Simulation summary

| Crystal | System | Functional | Remark | Transition-state energy relative to the initial state, excluding zero-point energy [eV] |
|---|---|---|---|---|
| O migration toward the Co/Si-terminated (110) face of CoSi₂ from just beneath it | 1.2 O/nm², most stable site at 2.15–4.3 Å depth → most stable site at depth ≤ 2.15 Å | r2SCAN+rVV10 on rescaled rev-vdW-DF2 geometries | not checked against measurements; not the effective barrier, as the route passes a lower minimum that would trap the atom | 0.81 |